Simulation summary

Compound  Space group  Method  Remark  Result  experimental value
Ni3Zn2Al  P4/mmm  GGA-PBE  -  C33 157.4 GPa; C44 112.2 GPa  -
O4 Ru1 Ti1  I4_1md  GGA-PBEsol  -  C33 326.0 GPa; C44 114.4 GPa; Poisson's ratio (Voigt–Reuss–Hill average) 0.330; vL (polycrystal) 8.221 km/s; transverse sound velocity vt of the polycrystalline aggregate 4.143 km/s; θD from the mean sound velocity 634.8 K  -
C1 Ge7  P3m1  GGA-PBEsol  -  C33 197.9 GPa; C44 42.62 GPa; Poisson's ratio (Voigt–Reuss–Hill average) 0.252; empirically estimated Vickers hardness 7.173 GPa; vL (polycrystal) 5.165 km/s; transverse sound velocity vt of the polycrystalline aggregate 2.974 km/s  -
Cd1 In1 O4 Sc1  R3m  GGA-PBE  -  C33 216.4 GPa; C44 27.72 GPa; Poisson's ratio (Voigt–Reuss–Hill average) 0.375; vL (polycrystal) 5.681 km/s; transverse sound velocity vt of the polycrystalline aggregate 2.543 km/s; θD from the mean sound velocity 352.4 K  -
TaNbN2  P-6m2  GGA-PBEsol  -  C33 837.0 GPa; C44 246.1 GPa  -
Cd2 P1 Sb1 Sr1  P3m1  GGA-PBEsol  -  C33 78.09 GPa; C44 21.45 GPa  -
Cs2 F1 I1  P4/mbm  BLYP  -  C33 37.43 GPa; C44 1.80 GPa  -
Cs1 F1 La1 N1  R3m  RPBE  -  C33 71.10 GPa; C44 12.69 GPa  -
Bi1 Sb1 Sn1 Te4  R3m  DFT-LDA  -  C33 53.44 GPa; C44 37.59 GPa; Poisson's ratio (Voigt–Reuss–Hill average) 0.236  -
HfZr2N3  P-3m1  GGA-PBEsol  -  C33 442.2 GPa; C44 201.7 GPa; Poisson's ratio (Voigt–Reuss–Hill average) 0.249  -
Au1 Cu3 Sn4  P-3m1  GGA-PBEsol  -  C33 176.3 GPa; C44 51.70 GPa  -
Br1 I1 O6 Rb2  R3m  GGA-PBEsol  -  C33 29.18 GPa; C44 15.17 GPa; ω_max(Γ) of the simulation cell 777.4 cm^-1; mixing energy relative to RbO3Br and RbO3I in the R3m structure 11.95 meV atom⁻¹; Poisson's ratio (Voigt–Reuss–Hill average) 0.223; vL (polycrystal) 3.061 km/s  -
Li2 Nb1 O6 Ta1  R-3  GGA-PBE  -  C33 275.8 GPa; C44 110.3 GPa; Poisson's ratio (Voigt–Reuss–Hill average) 0.220; vL (polycrystal) 6.826 km/s; transverse sound velocity vt of the polycrystalline aggregate 4.088 km/s; θD from the mean sound velocity 608.4 K  -
ScAlO3  R3c  GGA-PBEsol  -  C33 251.0 GPa; C44 104.1 GPa; Poisson's ratio (Voigt–Reuss–Hill average) 0.269; vL (polycrystal) 8.950 km/s; transverse sound velocity vt of the polycrystalline aggregate 5.029 km/s; θD from the mean sound velocity 779.9 K  ScAlO3 (perovskite, Pnma): longitudinal speed of sound = 10.08 km/s (isotropic aggregate), transverse speed of sound = 5.72 km/s (isotropic aggregate)
Al6 V1 Y1  I4mm  GGA-PBEsol  -  C33 184.0 GPa; C44 78.06 GPa; Poisson's ratio (Voigt–Reuss–Hill average) 0.191; vL (polycrystal) 7.284 km/s; transverse sound velocity vt of the polycrystalline aggregate 4.503 km/s; θD from the mean sound velocity 577.6 K  -
WC-type TaC  P-6m2  GGA-PBE  -  C33 765.3 GPa; C44 74.02 GPa  -
Cu2 I1 N2 Sc1  P-6m2  GGA-PBEsol  -  C33 180.4 GPa; C44 30.66 GPa; Poisson's ratio (Voigt–Reuss–Hill average) 0.325; vL (polycrystal) 5.139 km/s; transverse sound velocity vt of the polycrystalline aggregate 2.617 km/s; θD from the mean sound velocity 361.4 K  -
Ge1 Se1 Sn1 Te1  R3m  GGA-PBEsol  -  C33 56.37 GPa; C44 40.76 GPa; Poisson's ratio (Voigt–Reuss–Hill average) 0.226; vL (polycrystal) 3.679 km/s; transverse sound velocity vt of the polycrystalline aggregate 2.189 km/s; θD from the mean sound velocity 242.9 K  -
Nb1 P3 Ta2  P-62m  GGA-PBEsol  -  C33 438.5 GPa; C44 210.4 GPa; Poisson's ratio (Voigt–Reuss–Hill average) 0.243; vL (polycrystal) 6.284 km/s; transverse sound velocity vt of the polycrystalline aggregate 3.662 km/s; θD from the mean sound velocity 484.6 K  -
Ag2 Cl5 Na3  R-3m  GGA-PBE  -  C33 41.88 GPa; C44 7.11 GPa  -
Br4 Cd3 F2  I4/mmm  GGA-PBE  -  C33 88.01 GPa; C44 3.49 GPa  -
Ge1 P1 Te2 Ti1  R3m  PBE+D3(BJ)  -  C33 58.30 GPa; C44 19.34 GPa  -
As2 Cd1 Mg2  P-4m2  GGA-PBE  -  C33 99.29 GPa; C44 30.24 GPa  -
O3 W1  P4/nmm  GGA-PBE  doubtful  C33 131.7 GPa; Poisson's ratio (Voigt–Reuss–Hill average) 0.244; vL (polycrystal) 6.178 km/s  -
Al1 Ga2 In2 P5  I-4m2  r2SCAN+rVV10  -  C33 124.1 GPa; C44 56.48 GPa; ω_max(Γ) of the simulation cell 443.8 cm^-1  -
Ti3CN2  P-3m1  GGA-PBEsol  -  C33 531.7 GPa; C44 221.4 GPa  -
F2 H2 K2 Mg1  I4/mmm  GGA-PBEsol  -  C33 47.88 GPa; C44 15.53 GPa; Poisson's ratio (Voigt–Reuss–Hill average) 0.238; vL (polycrystal) 5.355 km/s; transverse sound velocity vt of the polycrystalline aggregate 3.142 km/s; θD from the mean sound velocity 416.8 K  -
HfGeSi4N8  R3m  GFN1-xTB (tight binding)  -  C33 373.8 GPa; C44 132.1 GPa; ω_max(Γ) of the simulation cell 736.5 cm^-1; mixing energy relative to GeSi2N4 and HfSi2N4 in the R3m structure -273.6 meV atom⁻¹; Poisson's ratio (Voigt–Reuss–Hill average) 0.219; vL (polycrystal) 8.172 km/s  -
Hf2Zr2CN3  P-3m1  GGA-PBEsol  -  C33 564.0 GPa; C44 130.2 GPa; Poisson's ratio (Voigt–Reuss–Hill average) 0.243; vL (polycrystal) 6.786 km/s; transverse sound velocity vt of the polycrystalline aggregate 3.952 km/s; θD from the mean sound velocity 573.2 K  -
NaBiF4  R-3m  GGA-PBE  -  C33 52.89 GPa; C44 20.70 GPa  -
Al2 C4 Mo3 Ti3  P3m1  GGA-PBE  -  C33 344.1 GPa; C44 146.3 GPa; Poisson's ratio (Voigt–Reuss–Hill average) 0.228  -
Ag1 Cl6 Cs2 Ga1  P-3m1  GGA-PBE  -  C33 29.87 GPa; C44 1.16 GPa; Poisson's ratio (Voigt–Reuss–Hill average) 0.316  -